First-principles data

MgZnTe2O8 (P2) (on the lattice of MgZnW2O8) was studied in DFT (PBEsol), where its static dielectric constant equals 12.0.

Within DFT (PBEsol), H$_{8}$NC$_{3}$Cl (P2$_{1}$/c) (+1.2% uniaxial strain along [010]) is found to have a static dielectric constant of 4.1.

Within DFT (r2SCAN), ZnCu$_{2}$Br$_{2}$I$_{2}$ (P1) is found to have a static dielectric constant of 6.6.

Within DFT (PBEsol), TiHf$_{2}$SiO$_{8}$ (Cmm2) is found to have a static dielectric constant of 63.8.

Within DFT (PBEsol), Sc3In2N5 (Immm) (+3% biaxial strain in the (100) plane, other dimensions held) (remark: doubtful) is found to have a static dielectric constant of 76.6.

Within DFT (PBEsol), Cs3Au2I (P4/mmm) is found to have a static dielectric constant of 8.7.

Within DFT (PBEsol), thortveitite-type indium pyrosilicate is found to have a static dielectric constant of 9.4.

Zn$_{2}$CaO$_{3}$ (P3m1) (at 6 GPa) was studied in DFT (PBEsol) (remark: doubtful), where its static dielectric constant equals 9.0.

Ti2N2S (Cmc21) (-1% uniaxial strain along [001]) was studied in DFT (PBEsol), where its static dielectric constant equals 15.2.

C$_{4}$Br$_{2}$F$_{6}$Te (C2/c) was studied in r²SCAN+D4, where its static dielectric constant equals 4.8.

Within DFT (r2SCAN), La2WO6 (Pmn21) (-0.75% biaxial strain in the (001) plane) is found to have a static dielectric constant of 21.3.

K2I3BrF2 (I4mm) was studied in DFT (PBEsol) (remark: doubtful), where its static dielectric constant equals 14.4.

LiBaCoH6 (F-43m) was studied in DFT (PBEsol), where its static dielectric constant equals 39.0.

C$_{16}$H$_{22}$Br$_{6}$F$_{2}$As$_{2}$Sn (P$\bar{1}$) was studied in r²SCAN+D3(BJ), where its static dielectric constant equals 4.3.

Within DFT (PBEsol), CoAgCs$_{2}$Cl$_{6}$ (P$\bar{3}$m1) (remark: doubtful) is found to have a static dielectric constant of 6.9.

Within DFT (PBEsol), IrNbSi (F$\bar{4}$3m) (remark: doubtful) is found to have a static dielectric constant of 30.0.